First-principles data

DFT (PBE) gives Na7LiCaAs (space group P4/nmm) (no spin) a mean atomic volume of 32.3 Å^3/atom.
r2SCAN+rVV10 predicts that Al$_2$Pb$_3$O$_5$Cl$_2$ (space group I2$_1$3) has an enthalpy of formation of -2.15 eV/atom.
G₀W₀@r2SCAN gives Sr3PCl3 (space group Pm-3m) a smallest direct quasiparticle gap from G0W0 on top of r2SCAN of 3.44 eV and a direct QP gap minus fundamental QP gap (G_0W_0 from r2SCAN) of 0.00 eV.
r2SCAN+U gives OsCrCeO$_6$ (space group P2$_1$/c) a largest site-resolved magnetic moment of 2.33 μB and a μ_0M_s of 0.00 T.